Calculated properties

1. gaseous LaMe3, name: trimethyllanthanum: ωB97X-D3(BJ) La–C interatomic distance (central atom to ligand) 2.490 Å, smallest ∠(C–La–C) 108 degrees, widest angle at lanthanum between two La–C bonds 109 degrees
2. gaseous La(vinyl)Cl2⁻, doublet, anion of: dichloro(vinyl)lanthanum: ωB97X-D3(BJ) La–C interatomic distance (central atom to ligand) 2.482 Å, La–Cl interatomic distance (central atom to ligand) 2.686 Å, minimum bond angle θ(C–La–Cl) 110 degrees, widest C–La–Cl angle 114 degrees, angle Cl-La-Cl 115 degrees